DFT results

At the DFT-HSE06 level, the V_N–Zr_Al pair in w-AlN (charge -1, spin 1/2, about Cs symmetry, nucleus: Al with 4 N at 1.87 to 1.90 Å, 5.3 Å from the atom with the most spin, mean of 2 alike) (remark: the isotropic part lacks core polarization) shows an isotropic component of the aluminum-27 hyperfine interaction of 27.7 MHz and a ²⁷Al anisotropic hyperfine constant b (A∥ = a + 2b) of 1.85 MHz.
At the r2SCAN on HSE06 geometries level, the V_O–V_O pair in theta-Al₂O₃ (charge -1, spin 1/2, on the O site with 3 Al at a mean 1.83 Å and the O site with 3 Al at a mean 1.79 Å, about C1 symmetry, nucleus: Al with 4 O at 1.89 to 2.07 Å, with the most spin) (remark: the isotropic part lacks core polarization) shows an isotropic component of the aluminum-27 hyperfine interaction of 729 MHz and a ²⁷Al anisotropic hyperfine constant b (A∥ = a + 2b) of 18.6 MHz.
According to r2SCAN on HSE06 geometries, the N_O–Al_Ge pair in rutile GeO₂ (space group P4₂/mnm) (charge +1, spin 1/2, about C1 symmetry, nucleus: Al with 5 O at 1.76 to 1.97 Å and 1 N at 1.89 Å, part of the defect, 1.89 Å from the atom with the most spin) (remark: this charge is never the stable one; the isotropic part lacks core polarization) has an isotropic component of the aluminum-27 hyperfine interaction of -14.7 MHz and a ²⁷Al anisotropic hyperfine constant b (A∥ = a + 2b) of 1.73 MHz.
According to r2SCAN on HSE06 geometries, Al on Si's site next to a vacancy of C in 3C-SiC (space group F-43m) (3C polytype, charge 0, spin 1/2, about Cs symmetry, nucleus: Al with 3 C at 1.96 to 1.97 Å, part of the defect, 3.1 Å from the atom with the most spin) (remark: the isotropic part lacks core polarization) has an isotropic component of the aluminum-27 hyperfine interaction of -11.9 MHz and a ²⁷Al anisotropic hyperfine constant b (A∥ = a + 2b) of 1.34 MHz.